Task: estimate the GW (G₀W₀@r2SCAN) result for Sr3Sb2O8 [R-3m] (-2% biaxial strain parallel to (0001)).
Answer: computed smallest direct gap 5.092 eV

Q: What does HSE06 give for KSrSb [P63/mmc]?
A: The computed smallest direct gap is 1.040 eV and the hole mass (harmonic mean over directions) is 0.176 m_e.

Q: What does LDA (VWN) give for wurtzite ZnO [P63mc] (+2.4% biaxial strain in the (10-10) plane, other dimensions held)?
A: The computed smallest direct gap is 0.603 eV.
Experiment gives unstrained ZnO (wurtzite, P63mc) a band gap of 3.37 eV (bulk).

Q: What does rev-vdW-DF2 give for Sn4Se3SC4N4F4 [Pm] ((001) biaxial strain, ε_∥ = +1.5%, ε_⊥ = 0)?
A: The computed smallest direct gap is 2.775 eV.